Simulation summary

Q: What does r²SCAN+rVV10 give for the reaction O-Zr(NEtMe)3* + H2O → O-Zr(NEtMe)2(OH)* + HNEtMe (co-reactant's ligand exchange; following O-H* + Zr(NEtMe)4 → O-Zr(NEtMe)3* + HNEtMe; the grafted Zr is bonded to one O and two OH of the surface) on hydroxylated α-Al2O3(0001) with 15.3 bridging OH per nm² (A_cell = 1.37 nm²)?
A: The post-reaction bond distance R(Zr-O) of the newly formed bond is 2.01 Å.